At the GAM level, Pb3S2Se (C2/c) (remark: doubtful) shows an electron band mass of 0.18 m_0. At the HSE06 hybrid DFT level, YAlCO (P63mc) shows an electron band mass of 0.47 m_0. According to SCAN, HfMoO₅ (hafnium molybdenum oxide) (Pm, #6) has an electron band mass of 1.00 m_0. At the BLYP level, ordered Ba₀.₅Ca₀.₅Al₂O₄ (Pm, #6) (remark: doubtful) shows an electron band mass of 1.38 m_0. According to TASK, Cu3Al2InSe6 (C2) has an electron band mass of 0.30 m_0. According to DFT (PBEsol), ZnBi2O4 (C2/m) has an electron band mass of 0.51 m_0. According to rev-vdW-DF2, a 2D sheet of Co1 S3 Sb1 (C2/m, #12) (1L nanosheet) (remark: doubtful: the gap is so narrow that the bands may be inverted) has an electron band mass of 1.34 m_0. At the DFT (PBEsol) level, AgZnPO4 (I-4) shows an electron band mass of 0.41 m_0. According to LDA+SOC, YSiTe3 (P-31m) has an electron band mass of 0.44 m_0. According to AM05, LuCuO₂ (lutetium copper oxide) (R3̄m, #166) has an electron band mass of 0.60 m_0. At the DFT (PBEsol) level, ordered BeGeP₀.₅Sb₀.₅As (C2, #5) (remark: doubtful: the gap is so narrow that the bands may be inverted) shows an electron band mass of 0.30 m_0. According to HSE06 hybrid DFT, RbIBr2 (C2/m) has an electron band mass of 0.76 m_0. According to TM, Cd4HgS4Se (Imm2) has an electron band mass of 0.09 m_0. According to TASK, Li2AlGaSeTe3 (P1) has an electron band mass of 0.56 m_0. At the rVV10 level, a 2D sheet of In1 Sb1 Se3 (Cmc2₁, #36) (1L nanosheet) shows an electron band mass of 0.27 m_0. At the HISS+SOC level, Y₂Sc₅N₇ (yttrium scandium nitride) (C2/m, #12) (remark: doubtful) shows an electron band mass of 0.28 m_0. At the SOGGA level, B2 Ca1 F8 (C2/m, #12) shows an electron band mass of 0.91 m_0. According to r2SCAN meta-GGA, Ba3Se2Po (P-3m1) has an electron band mass of 0.41 m_0. According to vdW-DF-cx, Ge1 Se2 (P4₁2₁2, #92) has an electron band mass of 0.59 m_0. According to r2SCAN meta-GGA, Cl6 Ge1 Mn1 Tl2 (R3̄, #148) (remark: not the ground state; doubtful) has an electron band mass of 0.75 m_0. At the r2SCAN meta-GGA level, Sr₃Pb₂Nb₄O₁₅ (strontium lead niobium oxide) (P3m1, #156) shows an electron band mass of 0.89 m_0. According to TASK, HfZrTi2S8 (C2/m) (remark: doubtful) has an electron band mass of 0.68 m_0. At the HSE06 hybrid DFT level, Hf3ZrPt4Ga2Bi2 (C2) shows an electron band mass of 0.64 m_0. At the rVV10 level, WTe2 (P-6m2) (remark: doubtful) shows an electron band mass of 0.48 m_0. At the HISS level, BeAg₂SnS₄ (beryllium silver tin sulfide) (I4̄, #82) shows an electron band mass of 0.25 m_0. According to HSE06 hybrid DFT, Ir1 P1 Te1 (Pmn2₁, #31) has an electron band mass of 0.48 m_0. According to TPSS, alpha-PbO2-type SnO2 (Pbcn) has an electron band mass of 0.18 m_0. In the lab, SnO2 (P42/mnm) shows an electron mass of 0.3 m_e (density-of-states). According to r²SCAN+D3(BJ), ordered In₀.₇₅Ga₀.₂₅Se₀.₅S₀.₅ (Cm, #8) has an electron band mass of 0.28 m_0. According to DFT (PBEsol), Ag1 B1 S2 (I4̄2d, #122) has an electron band mass of 0.36 m_0. According to DFT-LDA, C1 Mg6 Si1 Te2 (Fm3̄m, #225) has an electron band mass of 0.31 m_0. According to BEEF-vdW, a 2D sheet of As2 O3 (C2, #5) (1L nanosheet) (remark: doubtful) has an electron band mass of 4.37 m_0. According to r2SCAN meta-GGA, ordered Mg₀.₅Cd₀.₅Se₀.₂₅Te₀.₇₅ (Pm, #6) has an electron band mass of 0.16 m_0.